We ran optB88-vdW//rev-vdW-DF2 on the reaction Ru(cymene)(chd)* → Ru(cyclo[C(CH(CH3)2)CHCHC(CH2)CHCH])(chd)* + H* on Ru(0001) precovered with 7.5 O per nm² (1.59 nm² cell, chd: 1,3-cyclohexadiene, cymene: p-cymene) (remark: the same calculation in rev-vdW-DF2 missed its lab check on clean surfaces' barriers; it binds differently on the clean surface) and found that its difference in gas-referenced transition-state energy between the covered and clean surfaces (covered − clean) is 0.57 eV.

We ran r2SCAN ΔSCF on r2SCAN+rVV10 geometries on a Mo atom (bonded to 5 Cl, and to O of the surface) of intact adsorbed MoCl5 on TMS-functionalized α-cristobalite SiO2(101) with 2.4 O-TMS and 2.4 OH per nm² (at a coverage of 0.61/nm²) (remark: not checked against measurements; one of several forms of this termination; about the mean of a spin-split line; functionals disagree widely; less sure for a transition metal in a compound) and found that its initial-state part of the Mo 3d5/2 shift (relative to Mo bonded to 6 C in gaseous hexacarbonylmolybdenum) is 3.60 eV.

When an ordered monolayer of the alcohol C12H26O (R-OH → RO* + ½ H2, R = dodecyl) on clean copper (100) surface (Γ = 3.94 molecules nm⁻², 1/cell) is calculated with rev-vdW-DF2 (remark: this kind of calculation missed its lab check; such tilts were far too large), the off-normal tilt of the molecular chains is 48 degrees.

We ran r2SCAN+rVV10 on the band of the symmetric C-H stretch of CH3 bonded to N (mixed with the C-H stretch of CH3 bonded to N; 2 modes per cell) at the reacting site after the step N-H* + Mo(NtBu)2(NMe2)2 → N-Mo(NtBu)2(NMe2)* + HNMe2 on NH2/NH-terminated β-Si3N4(0001) (6.0 NH2 nm⁻², 6.0 NH nm⁻²) (cell area 1.5 nm²) (remark: not checked against measurements; the product may have lower forms) and found that its absolute IR intensity A per cell (E-field perpendicular to the surface) is 50 km/mol.

When the reaction SiH2Cl* → SiHCl* + H* (decomposition of an adsorbed fragment; the group's H moves to a surface Si atom that is three or more bonds from its site, and its Si atom bonds to a surface Si atom that is two bonds from its site) at the two atoms of one dimer (Si-SiH2Cl and Si-Cl) on otherwise clean (2×1)-Si(001) with a lone P atom right below the active site (2.36 nm² surface cell) is calculated with r2SCAN+rVV10 (remark: not checked against measurements; a bare dimer is flat rather than buckled in some state; its electronic state is in doubt; the reference surface relaxed to a lower form), the reaction energy is -0.44 eV.

We ran optB88-vdW//rev-vdW-DF2 on the reaction Al(N(CH3)2)2(Cp)* → Al(N(CH3)2)2* + (Cp)* on Al-terminated NiAl(100) (remark: the same calculation in rev-vdW-DF2 missed its lab check) and found that its transition-state energy referenced to the vapor-phase reactant is -3.29 eV.

We ran harmonic transition-state theory on r2SCAN+rVV10//rev-vdW-DF2 on CH3OH(a) → CH3(a) + OH(a) on oxygen-precovered rhodium (111) at 11.9 O nm⁻² (surface cell area 1.01 nm²) (remark: the same calculation in rev-vdW-DF2 missed its lab check on clean surfaces' barriers; the slab's lower magnetic state isn't used) and found that its log10 k_fwd (s⁻¹) at 200 °C is -13.5, its log10 k_fwd (s⁻¹) at 300 °C is -8.9, its log10 k_fwd (s⁻¹) at 400 °C is -5.6, its log10 of the reverse rate constant in s⁻¹ at 300 °C, per site at unit coverages is -1.3 and its log₁₀ of the reaction probability per gas-surface collision at 300 °C, without blocking by the layer is -17.2.

When a V atom (in Cl2OV; bonded to O and 2 Cl, and to Si of the surface) of the adsorbed product of the step Si-H* + VOCl3 → Si-VOCl2* + HCl on Si(100)-(2×1):H with H–Si–Si–H dimers (at a coverage of 0.85/nm²) is calculated with r2SCAN ΔSCF on r2SCAN+rVV10 geometries (remark: not checked against measurements; the product may have lower forms; less sure, as electrons probably drifted into a level that the hole pulls down; less sure for a transition metal in a compound), the ΔBE(V 2p3/2) vs. V bonded to O and 3 Cl in VOCl3(g) is -4.65 eV and the final-state component of the V 2p3/2 core-level shift (CLS) vs. V bonded to O and 3 Cl in gas-phase VOCl3 is -3.18 eV.